Computed values

- bare NiSi (010) substrate (Pnma axes, b < a, c), intact adsorbed RuO4, adsorbed at an areal density of 0.89/nm²: r2SCAN on r2SCAN+rVV10 geometries (remark: the thin slab distorts; the surface is metastable, as it has a lower form; partly dissociated, with a bond stretched by over 18%; at best metastable, as a reacted form is lower) adsorbate-modified work function 5.61 eV
- bare C54-TiSi2(001), intact adsorbed H2O2, coverage 0.64 per nm²: r2SCAN on r2SCAN+rVV10 geometries (remark: the thin slab distorts; the surface is metastable, as it has a lower form; at best metastable, as a reacted form is lower) adsorbate-modified work function 3.87 eV
- clean Ru(0001), reacted AlHMe2 (split into CH4Al (on Ru) and CH3 (on Ru)), adsorbed at an areal density of 0.99/nm²: r2SCAN on r2SCAN+rVV10 geometries (remark: other products may be lower) adsorbate-modified work function 4.58 eV
- bare Cu(111), reacted SnBr4 (split into Br2Sn (on Cu) and 2 × Br (on Cu)), coverage 1.14 per nm²: r2SCAN on r2SCAN+rVV10 geometries (remark: other products may be lower) adsorbate-modified work function 4.70 eV
- clean Rh(111), intact adsorbed Si(OEt)4, adsorbed at an areal density of 1.01/nm²: r2SCAN on r2SCAN+rVV10 geometries adsorbate-modified work function 2.99 eV
- clean Mo(110), reacted H2 (split into 2 × H (on Mo)), adsorbed at an areal density of 0.89/nm²: r2SCAN on r2SCAN+rVV10 geometries (remark: other products may be lower) adsorbate-modified work function 4.60 eV
- clean Ir(111), reacted trisilylamine (split into H3NSi3 (on Ir) and 6 × H (on Ir)), adsorbed at an areal density of 0.98/nm²: r2SCAN on r2SCAN+rVV10 geometries (remark: other products may be lower) adsorbate-modified work function 4.64 eV
- bare RuAl (110) substrate, intact adsorbed AsH3, adsorbed at an areal density of 1.00/nm²: r2SCAN on r2SCAN+rVV10 geometries (remark: at best metastable, as a reacted form is lower) adsorbate-modified work function 4.28 eV